α-cristobalite SiO2(101) with 4.9 Q³ silanols/nm², Sb atom (in C3H9ClSbSeSi; bonded to Cl and Se, and to O of the surface) of the adsorbed product of the step O-SbCl2* + Se(SiMe3)2 → O-SbCl(Se(SiMe3))* + SiMe3Cl (earlier: SbCl3 binds at O-H and loses Cl as HCl), surface concentration Γ = 0.61 nm⁻² by r²SCAN on r²SCAN+rVV10 geometries (remark: the product may have lower forms) => ground-state QTAIM charge of Sb 1.61 e